Simulation summary

Crystal; Symmetry; Case; Theory; Effective mass of electrons [m0]
half-Heusler TiNiGe; F-43m; at 12 GPa; DFT (LDA); 0.82